CuAu-I ordered InGaAs2 (space group P-4m2), pair made of substitutional S on the As site and a missing In atom, alternating In and Ga (001) planes (real alloy largely random), charge state -2 / DFT (r2SCAN) / atoms-in-molecules (AIM) charge of one arsenic atom 2.8 Å from the defect's center: -0.52 e / ⟨q_Bader⟩ over 2 As atoms at 3.0 Å from the defect centre: -0.52 e / ⟨q_Bader⟩ over 2 Ga atoms at 3.1 Å from the defect centre: 0.79 e / atoms-in-molecules (AIM) charge of one indium atom 3.1 Å from the defect's center: 0.81 e / ⟨q_Bader⟩ over 2 As atoms at 4.1 Å from the defect centre: -0.70 e / ⟨q_Bader⟩ over 2 Ga atoms at 4.2 Å from the defect centre: 0.64 e
zinc-blende aluminum arsenide, pair made of substitutional C on the As site and H at an interstitial site, in the q = -2 charge state / DFT (r2SCAN) / atoms-in-molecules (AIM) charge of one arsenic atom 4.5 Å from the defect's center: -1.98 e / atoms-in-molecules (AIM) charge of one arsenic atom 4.8 Å from the defect's center: -1.99 e